DFT results

## Na₆O₉S₂ (space group Fm3̄m), calculated at 300 K
r²SCAN results
phonon frequency below which 50% of the heat is carried for a grain size of 100 nm: 81 cm^-1
phonon frequency below which 90% of the heat is carried for a grain size of 100 nm: 163 cm^-1